bare Pd(111) slab, recoil ejection of Pd from the surface, single trajectory, 5.729 eV recoil of the topmost Pd atom along the outward surface normal, 9 Pd–Pd bonds to the substrate, cell area 0.79 nm², T = 0 K by r2SCAN molecular dynamics => rise of the Pd (at 16.53 fs) 0.53 Å, rise of the Pd (at 34.39 fs) 1.06 Å, rise of the Pd (at 50.47 fs) 1.51 Å, rise of the Pd (at 72.13 fs) 2.04 Å, rise of the Pd (at 97.93 fs) 2.57 Å, rise of the Pd (at 124.03 fs) 3.01 Å